Formula & System & Theory & Remark & Result \\
\hline
gas-phase ion-pair formation e⁻ + Se(OiPr)2 → Se(OiPr)⁻ + OiPr⁺ (rearranged) + e⁻ & - & B2GP-PLYP-D3(BJ)//ωB97X-D3(BJ) & not checked against measurements & thermochemical threshold at 0 K 6.32 eV \\
SiH$_{2}$Cl$_{2}$* dissociating to SiH$_{2}$Cl* + Cl* on Co/Si-terminated CoSi(100) at 3.2 Me-amd/nm² & 1.56 nm² cell, Me-amd: N,N'-dimethylacetamidinate & harmonic transition-state theory on optB88-vdW//rev-vdW-DF2 & the same calculation in rev-vdW-DF2 missed its lab check on clean surfaces' barriers; it may split as it lands; the layer has a lower arrangement that the search missed & log10(k$_{1}$/s⁻¹), forward step, T = 200 °C 5.7; log10(k$_{1}$/s⁻¹), forward step, T = 300 °C 6.6; log10(k$_{1}$/s⁻¹), forward step, T = 400 °C 7.1 \\
reactant complex of the gas-phase oxidative addition Ru(dmbd)(CO)2 + HBr → RuH(dmbd)Br(CO)2 & singlet; dmbd: 2,3-dimethylbutadiene & PBE0-D3(BJ)//ωB97X-D3(BJ) & not checked against measurements & relative enthalpy at 298 K (vs. separated reactants) -51.2 kJ/mol \\
zirconium segregated at the Cu(111)∥C-terminated 3C-SiC(-1-1-1) coincidence interface & most stable site, one solute atom per 0.72 nm², matched at 13:9 surface cells, rotated by 13.9°, SiC strained by -1.4% and -1.4% & r2SCAN & an idealized interface, with no sites tried inside the SiC & smallest Zr-C spacing around the Zr solute 2.25 Å; smallest Zr-Cu spacing around the Zr solute 2.59 Å; smallest Zr-Si spacing around the Zr solute 2.76 Å; atoms-in-molecules (AIM) charge of the Zr solute atom 1.83 e; Voronoi atomic volume of segregated Zr 12.2 Å³ \\